DFT results

Compound & Space group & Case & Theory & Result \\
\hline
AlMn$_2$Pd$_2$ & I4/mmm & (001) slab & r²SCAN & surface energy 1.9 J/m² \\
CoGaNi$_4$Te$_2$ & R$\bar{3}$m & - & r²SCAN & energy of formation -0.2 eV per atom \\
TiP-type AsHf & - & - & derived from r²SCAN and from the RPA on formation and cohesion (on r²SCAN's orbitals) & excess of the RPA's formation energy over the functional's 0.10 eV per atom \\
F$_8$InNb & Pbcn & - & r²SCAN+rVV10 & net moment 0.0 μB per atom \\